Simulation summary

Task: estimate the ωB97X result for Pb substituting for Sn in Ag2ZnSnS4 [I-4] (1 in 4) (remark: doubtful).
Answer: calculated max. energy gap near E_F 5.500 eV

Q: What does r²SCAN give for the (110) surface of ordered Hf0.8Zr0.2C [I4/mmm, no. 139] (thickness t = 9.2 Å)?
A: The calculated band gap E_g is 0.00 eV.

Q: What does PET-MAD-S 1.6 (machine-learned potential) give for Sb substituting for Sn in Cu3Sn2Bi [P63/mmc] (1 in 12)?
A: The ΔE_sub is 0.01 eV.

Q: What does r²SCAN-L give for the (001) surface of Ca5Pd2 [C2/c, no. 15] (thickness t = 11.3 Å)?
A: The electron work function is 2.91 eV.